compound; symmetry; system; theory; remark; result
Ba5 S1 Se4; Immm, orthorhombic; Se monovacancy, site 4j at 0.5 0 0.3; r2SCAN+rVV10 with HSE06 band edges; further charges may be stable; full width at half maximum of the emission band at 300 K for hole capture at charge +1 0.42 eV
CuRh0.5Ga0.5O2; R-3m, rhombohedral; random substitutional alloy; DFT (r2SCAN); -; "average nearest-neighbor distance d(Ga–O) 1.99 Å; average nearest-neighbor distance d(Rh–O) 2.05 Å"